First-principles data

a C vacancy with added 3 H near the interface of SiO2 on the polar faces of 4H-SiC, 3.8 Å into the 4H-SiC from interface 1, the Si face, (0001), of 4H-SiC against SiO2 by HSE (remark: one site in one model) → net spin moment (charge state +1) 0.00 μB